Computed values

Ca2SiGe3O10 (space group P-1, triclinic) by r2SCAN → mean Si–neighbor distance (4 nearest neighbors) 1.779 angstrom
ordered Sn0.25Si0.25Ge0.5 (space group Pmn2_1, orthorhombic) by r2SCAN → mean Si–neighbor distance (4 nearest neighbors) 2.538 angstrom